First-principles data

Co₃PtPd₂, (100)-oriented film, roughly 11 angstroms thick, using the ordered phase's crystallographic axes, outermost palladium atoms replaced by iridium
functional: r2SCAN meta-GGA
electronic density of states near the Fermi level (within about 0.2 eV): 0.868 states/eV per atom
spin polarisation in the vicinity of the Fermi level: -64.70 %
highest spin moment of any atom: 2.196 μ_B

HfZrSe₄ (#7)
functional: WC
remark: doubtful
me*: 1.65 m_0

CuZn2AlTe4 (I-42m), Sn substituting for Al, 1 in 5
functional: r2SCAN meta-GGA
energy of substitution: 1.7 eV

RuRhAlSi (#216), neutral Ru antisite on the Al site (RuAl), supercell size: 32 atoms
functional: HISS
electronic density of states near the Fermi level (within about 0.4 eV): 0.281 states/eV per atom